HSE06 gives orthorhombic intermetallic VIrRhZn in Imm2 a calculated bandgap of 0.0 eV. PBEsol gives tetragonal intermetallic V2Co in I4/mcm (same cell size and shape as Ta2Co) a frequency of the lowest Γ-point optical mode (negative values denote imaginary frequencies) of 76.87 1/cm. SevenNet-l3i5 (machine-learned potential) predicts that rhombohedral magnesium zinc gallium oxide MgZn2Ga2O6 in R3m (remark: without LO-TO splitting) has a highest-frequency Γ mode without LO–TO splitting of 615 1/cm. r²SCAN+D3(BJ) predicts that orthorhombic zirconium selenide ZrSe5 in Cmcm (uniaxially strained by -2.4% along [001]) (remark: without LO-TO splitting) has a highest-frequency Γ mode without LO–TO splitting of 308 1/cm. PBEsol predicts that Pb4SSeTe2 in R3m (at 3 GPa) has a frequency of the lowest Γ-point optical mode (negative values denote imaginary frequencies) of 43.31 1/cm. PBEsol gives monoclinic ScAg3As2O8 in C2/m (P = 6 GPa) a V/N of 12 Å³/atom. PBEsol predicts that rhombohedral Ag3SF in R3 has a calculated Eg (direct) of 0.641 eV. HSE06 gives BaAs2Bi in C2/m (remark: doubtful: it includes the strain energy of another functional's geometry) a formation energy per atom of -0.6 eV per atom.